{"formula": "Sn2SeS3", "sg": "R-3m", "case": "As incorporated on the S sublattice, 1 of 12 replaced", "xc": "optB88-vdW", "total spin moment ms of the cell [μ_B]": 0.952, "maximum local spin moment [μ_B]": 0.395}
{"formula": "W2MoS3Se3", "sg": "Cm", "xc": "r²SCAN+D3(BJ)", "mean spacing of neighbouring layers [Å]": 6.393}
{"formula": "HfSnO4(001) surface", "sg": "P21/c", "case": "slab thickness = 8.0 Å", "xc": "DFT-LDA", "computed direct band gap [eV]": 2.195}
{"formula": "WS3", "sg": "P4/ncc", "case": "atomically thin sheet, 1-layer", "xc": "r²SCAN+D3(BJ)", "remark": "doubtful", "enthalpy of formation [eV per atom]": -0.4}
{"formula": "Y2Sc3InN6", "sg": "Cm", "case": "neutral Y-on-Sc antisite (site 3 of 3), 24-atom cell", "xc": "DFT (PBEsol)", "average outward displacement of the defect's nearest neighbors [Å]": 0.063, "maximum host-atom displacement Δr_max [Å]": 0.072}
{"formula": "HfZrSn4S12", "case": "atomically thin sheet", "xc": "DFT (PBE)", "ΔE_mix vs. isostructural 2D HfSn2S6 and 2D ZrSn2S6 [meV per atom]": 0.091}
{"formula": "Ge3Sn2SiN8", "sg": "Pm", "xc": "PET-OMat-S+D3(BJ) (machine-learned potential)", "shear modulus (VRH average) [GPa]": 51.66, "VRH-averaged elastic modulus E [GPa]": 134.2, "highest Γ-point phonon frequency of the simulation cell [cm⁻¹]": 895.7}
{"formula": "TaAsP(100) surface", "sg": "C2/m", "case": "slab thickness = 15.9 Å", "xc": "DFT (PBE)", "vacuum work function [eV]": 4.7}
{"formula": "RbOs2O6", "sg": "I41/amd", "case": "Ru incorporated on the Os sublattice, 1 of 8 replaced", "xc": "PET-OMat-S (machine-learned potential)", "substitution energy E_sub [eV]": 0.1}
{"formula": "TiMoSi2(100) surface", "sg": "Pmn21", "case": "slab thickness = 7.9 Å", "xc": "DFT (PBE)", "γ_surf [J/m2]": 1.9}
{"formula": "wurtzite BP(10-10) surface", "case": "slab thickness = 5.5 Å", "xc": "DFT (PBE)", "E_vac − E_VBM [eV]": 5.6}
{"formula": "Ge15Si", "sg": "Pm", "case": "neutral Ge-site vacancy (site 2 of 15), simulation box of 32 atoms", "xc": "DFT (PBEsol)", "computed energy separation between the highest filled and lowest empty states [eV]": 0.000}
{"formula": "orthorhombic perovskite SrZrO3(001) surface", "sg": "Pnma", "case": "slab thickness = 5.8 Å", "xc": "RPBE", "remark": "doubtful: it includes the strain energy of another functional's geometry", "γ_surf [J/m2]": 0.9}
{"formula": "GaB2AsSb2", "sg": "P3m1", "case": "Si incorporated on the B sublattice (next to 3 As and 1 Sb), 1 of 8 replaced", "xc": "DFT-LDA", "remark": "doubtful: it includes the strain energy of another functional's geometry", "substitution energy E_sub [eV]": -0.4}
{"formula": "WMoS4", "sg": "C2/m", "case": "atomically thin sheet, 2 monolayers", "xc": "HSE06@PBE", "E_vac − E_VBM [eV]": 5.6}
{"formula": "Mo2S2SeTe", "sg": "Cm", "case": "sheet, 2 layers", "xc": "PBE+D3(BJ)", "reciprocal of the direction-averaged inverse hole effective mass [mₑ]": 1.406}
{"formula": "Nb2CrMnP2(100) surface", "sg": "Pmn21", "case": "slab thickness = 7.0 Å", "xc": "DFT (PBEsol)", "vacuum work function [eV]": 4.3}
{"formula": "HfS3", "sg": "P21/m", "case": "atomically thin sheet, 1-layer", "xc": "DFT (PBEsol)", "EA [eV]": 4.9}
{"formula": "Ti2GeO6", "sg": "C2", "xc": "DFT (PBE)", "total (electronic + ionic) dielectric constant": 7}
{"formula": "Pb2HfTiO6", "sg": "P4mm", "case": "Sb incorporated on the Pb sublattice, 1 of 8 replaced", "xc": "DFT (PBE)", "substitution energy E_sub [eV]": 1.8}
{"formula": "SnPtS4", "sg": "P2/m", "case": "atomically thin sheet, 1-layer", "xc": "HSE06 hybrid DFT", "E_vac − E_VBM [eV]": 6.8}
{"formula": "Sr3CaSe4", "sg": "Pm-3m", "xc": "DFT (PBEsol)", "B0 [GPa]": 47}
{"formula": "K3Na2Cl5", "sg": "Immm", "xc": "DFT-LDA", "remark": "doubtful: it includes the strain energy of another functional's geometry", "enthalpy of formation [eV per atom]": -2.1}
{"formula": "In3GaTe4", "sg": "I-42m", "case": "(100) surface, 12.3 Å film", "xc": "DFT (PBE)", "remark": "doubtful: it includes the strain energy of another functional's geometry", "γ_surf [J/m2]": 0.1}
{"formula": "ZrN(10-10) surface", "sg": "P63/mmc", "case": "slab thickness = 8.3 Å", "xc": "DFT (PBE)", "vacuum work function [eV]": 3.4, "lab value": "ZrN (Fm-3m): work function 3.9 eV"}
{"formula": "W2GeSi3", "sg": "P4mm", "xc": "DFT (PBE)", "enthalpy of formation [eV per atom]": -0.2}
{"formula": "Al5AsSb4", "sg": "R3m", "case": "(11-20) surface, 4.3 Å film", "xc": "PBE+D3(BJ)", "remark": "doubtful: it includes the strain energy of another functional's geometry", "γ_surf [J/m2]": 0.7}
{"formula": "In3AlGa2S3Se3", "case": "atomically thin sheet", "xc": "r2SCAN meta-GGA", "remark": "doubtful: the cell and its end members may not have kept one structure", "ΔE_mix vs. isostructural 2D InGaSSe and 2D InAlSSe [meV per atom]": -2.764}
{"formula": "HfVO4(001) surface", "sg": "P21", "case": "slab thickness = 5.0 Å", "xc": "HSE06 hybrid DFT", "total magnetic moment per atom [Bohr magnetons per atom]": 0.2}
{"formula": "diamond cubic Si", "sg": "Fd-3m", "case": "O substitutional, 1 of 54 replaced", "xc": "AM05", "remark": "doubtful", "total spin moment ms of the cell [μ_B]": 0.248, "maximum local spin moment [μ_B]": 0.132}
{"formula": "Zn3CdTe4", "sg": "P63mc", "xc": "DFT (PBEsol)", "enthalpy of formation [eV per atom]": -0.4}
{"formula": "Ti3MoSi4", "sg": "Pmmm", "case": "neutral Ti-site vacancy (site 3 of 3), -1.5% biaxial strain in the (010) plane of the ordered structure, 32-atom supercell, referenced to the pure elements", "xc": "optB86b-vdW", "remark": "doubtful: it includes the strain energy of another functional's geometry", "formation energy [eV]": 1.8}